Computed values

| compound | symmetry | theory | result |
|---|---|---|---|
| A15 Ta3Sn | - | r2SCAN, for its lowest face | surface energy 2.04 J/m^2; work function Φ 4.01 eV |
| Zr2Sb | I4/mmm | r2SCAN, for its lowest face | surface energy 1.28 J/m^2; work function Φ 3.81 eV |
| Ti2NiAl3 | P63/mmc | r2SCAN, for its lowest face | surface energy 1.81 J/m^2; work function Φ 4.05 eV |
| Zr3CP | Cmcm | r2SCAN, for its lowest face | surface energy 1.77 J/m^2; work function Φ 3.60 eV |
| SrIr2Si2 | I4/mmm | r2SCAN, for its lowest face | surface energy 1.14 J/m^2; work function Φ 1.57 eV |
| Er2OsCd | P4/mmm | r2SCAN+rVV10, for its lowest face | surface energy 1.14 J/m^2; work function Φ 3.46 eV |
| Y2Zn3 | Cmcm | r2SCAN+rVV10, for its lowest face | surface energy 1.06 J/m^2; work function Φ 3.01 eV |
| ZrPd6Au | P4/mmm | r2SCAN, for its lowest face | surface energy 1.39 J/m^2; work function Φ 5.06 eV |
| Ni2FeO4 | Fd-3m | r2SCAN, for its lowest face | surface energy 1.32 J/m^2; work function Φ 5.31 eV |
| ZrIrSn | P-62m | r2SCAN, for its lowest face | surface energy 1.40 J/m^2; work function Φ 4.33 eV |
| HfNbB3 | Cmcm | r2SCAN, for its lowest face | surface energy 3.05 J/m^2; work function Φ 4.19 eV |
| BaLa2O2 | I4/mmm | r2SCAN, for its lowest face | surface energy 0.39 J/m^2; work function Φ 2.95 eV |
| Sc2PtSi | Amm2 | r2SCAN, for its lowest face | surface energy 1.17 J/m^2; work function Φ 3.35 eV |
| Ti2NbC2 | C2/m | r2SCAN, for its lowest face | surface energy 1.93 J/m^2; work function Φ 3.91 eV |
| HfNbSn | I4/mmm | r2SCAN, for its lowest face | surface energy 1.20 J/m^2; work function Φ 3.76 eV |
| Ge7Si | P-43m | r2SCAN+rVV10, for its lowest face | surface energy 1.22 J/m^2 |
| HgBiAs | Pmn21 | r2SCAN+rVV10, for its lowest face | surface energy 0.42 J/m^2; work function Φ 4.10 eV |
| SrNiZn | C2/m | r2SCAN, for its lowest face | surface energy 0.51 J/m^2; work function Φ 2.08 eV |